DFT results

DFT (r2SCAN) gives Fe3O4 [Cmmm] a largest atomic moment of 3.68 μB, a magnetisation of 0.00 T and a lead of parallel spins over the best other order of -221 meV per magnetic atom. In experiments on Fe3O4 (Fd-3m), the ordered moment is 3.82 μB (single crystal, for Fe, 298 K, A (tetrahedral) site, 1.2% Ti, room temperature uncertain) and the saturation magnetisation is 0.603 T (bulk value).

r2SCAN+U gives orthorhombic cobalt chromium fluoride (Co3Cr2F15) [Pnma] a largest atomic moment of 3.10 μB, a magnetisation of 0.00 T and a lead of parallel spins over the best other order of -86 meV per magnetic atom.